We ran r2SCAN on an O atom (bonded to 1 Ga and 3 Zn; 3.46 Å from the defect) at interstitial H (charge -1; as a hydroxyl; nearest metals Zn at 2.5 Å, In at 2.5 Å, In at 2.7 Å, Zn at 2.7 Å and Zn at 2.8 Å) in a-InGaZnO4 model prepared by cooling at 270 K/ps (remark: such values missed their lab check; a learned potential made the glass; the structure isn't a minimum in HSE06; it may ionize in a larger cell; metals trap two of the electrons, and in HSE06 such forms are almost never as stable as charge +1; includes a lasting rearrangement of the glass) and found that its ¹⁷O QCC (C_Q) is -2.88 MHz and its quadrupolar asymmetry is 0.40.
When the band of the Si-H stretch of SiH bonded to three C (2 modes per cell) at the reacting site before the step H* + H* → H2(g) (at two neighbouring atoms of a step's edge (Si-H and Si-H); with very narrow terraces) on H-covered (000-1) surface of 4H-SiC with steps one bilayer high (cell area 2.6 nm²) is calculated with PBEsol (remark: not checked against measurements), the surface-normal component of the infrared intensity per cell is 11 km/mol.